DFT results

Q: What does PBEsol+SOC give for alpha-Sr2VO4 (space group I4/mmm) (+2.4% isotropic strain within the (100) plane)?
A: The net magnetization is 0.12 μB/atom.

Q: What does r2SCAN give for Rh2CuZn3 (space group Cmmm)?
A: The electronic DOS in a window of about ±0.2 eV centered on the Fermi energy is 0.171 states/eV per atom.

Task: estimate the HSE06 result for MnGe4SSe4 (space group R3m) (remark: not the ground state).
Answer: net magnetization 0.50 μB/atom

Q: What does r²SCAN-L give for AgAuSn (space group R-3m)?
A: The electronic DOS in a window of about ±0.2 eV centered on the Fermi energy is 0.325 states/eV per atom and the ΔE relative to F-43m is 21.00 meV per atom.

Q: What does HSE06 give for CuWSe4 (space group P2/c)?
A: The calculated energy gap is 0.00 eV.

Q: What does HSE06+D3(BJ) give for CuH2N (space group P-421m) (remark: doubtful: it relaxed to a cell whose proportions differ from the given one's by over 8%)?
A: The calculated energy gap is 1.64 eV.

Q: What does PBEsol give for MnPt2Ni2 (space group C2/m) (remark: not the ground state)?
A: The mean atomic volume is 12.8 Å3/atom.

Task: estimate the rVV10 result for W2Ti2S7Se (space group P3m1) (biaxially strained by +3% in the (0001) plane, cell otherwise fixed).
Answer: electronic DOS in a window of about ±0.4 eV centered on the Fermi energy 0.342 states/eV per atom, energy relative to the unstrained structure 23.92 meV per atom and mean biaxial stress (tension positive) 6.149 GPa

Task: estimate the r2SCAN result for BaInGe (space group C2/m).
Answer: electronic DOS in a window of about ±0.2 eV centered on the Fermi energy 0.126 states/eV per atom

Q: What does r2SCAN give for PtAuAg2 (space group P4mm)?
A: The electronic DOS in a window of about ±0.2 eV centered on the Fermi energy is 0.357 states/eV per atom, the Fermi velocity averaged over the Fermi surface is 9.138 10⁵ m/s, the intraband plasma frequency ω_p (isotropic average) is 7.229 eV, the ħω_p,ab is 7.532 eV, the c-axis Drude plasma frequency is 6.582 eV and the direction-averaged ρλ is 9.364 10⁻¹⁶ Ω m².

Task: estimate the PBEsol result for Lu2BiAsO8 (space group C2) (+2.4% biaxial strain in the (001) plane) (remark: doubtful: the cells may differ in a second way, such as a distortion that only some of them made, so their differences needn't come from the stated change).
Answer: ε_s 18.3

Q: What does PBEsol give for ScRh2Si2 (space group I4/mmm) (at the lattice parameters of ScCu2Si2)?
A: The ρ_0λ along c is 8.903 10⁻¹⁶ Ω m².

Task: estimate the AM05 result for CsLiHfBr4Cl2 (space group C2).
Answer: calculated minimum direct band gap 3.590 eV

Task: estimate the r²SCAN+D3(BJ)-ATM result for Ba6ZrSe5S3 (space group Fmm2) (remark: doubtful: it includes the strain energy of another functional's geometry).
Answer: ΔH_f -2.27 eV per atom

Q: What does r2SCAN give for Li4CdN2 (space group R-3m)?
A: The electron band mass is 0.61 m_e.

Q: What does PET-OMat-S (machine-learned potential) give for KCdP (space group P-6m2)?
A: The frequency of the lowest Γ-point optical mode (negative values denote imaginary frequencies) is 82.33 cm^-1.